| crystal | case | method | remark | quadrupole coupling C_Q of ⁷¹Ga [MHz] |
|---|---|---|---|---|
| low-density amorphous InGaZnO4 (4.75 g/cm³) | Ga atom (bonded to 4 O at 1.82 to 1.85 Å), defect-free, quenched sample 2 | HSE06 on r²SCAN geometries | such values missed their lab check; a learned potential made the glass | 11.3 |